DFT results

Crystal  System  Theory  Remark  Initial-state gallium 1s core-electron binding energy minus its mean value in the film without defects [eV]  Initial-state Ga 1s core-level binding energy shift relative to the same atom in the defect-free structure [eV]
In-Ga-O in the amorphous phase (In:Ga at. ratio 1:2)  Ga atom (bonded to 4 O; 3.57 Å from the defect) at interstitial H (charge -1; as H on metal; nearest metals Ga at 1.5 Å, Ga at 2.5 Å, Ga at 3.0 Å, Ga at 3.1 Å and Ga at 3.3 Å)  r²SCAN  not checked against measurements; a learned potential made the glass; usually not the lowest form at this charge; without the cell's charged background, about 0.2 eV higher per unit of positive charge; with the core hole its sign may differ  -0.23  -0.32